Within HSE06 on r²SCAN geometries, a Ga atom (neighbours O at 1.82, 1.88 and 1.88 Å; nearest metal Zn at 2.84 Å; 1.64 Å from the defect) with the most spin in its sphere at an O vacancy (charge +1; the missing O was bonded to 1 Ga and 3 Zn; nearest metals Ga at 1.6 Å, Zn at 2.0 Å, Zn at 2.7 Å, Zn at 2.8 Å and Ga at 3.6 Å) in InGaZnO4 in the amorphous phase (remark: a learned potential made the glass; this form is never the stable one in HSE06) is found to have a net s spin on the atom (in its PAW sphere) of 0.107 electrons, a net p spin on the atom (in its PAW sphere) of 0.132 electrons and a net d spin on the atom (in its PAW sphere) of 0.005 electrons.